According to DFT-r2SCAN, BaZnTi2N4 (space group Pmma) has a ΔE_f of -1.14 eV/atom.
According to r2SCAN+rVV10, monoclinic Ga2PdZnTe5 (space group P21/m) has a ΔE_f of -0.42 eV/atom.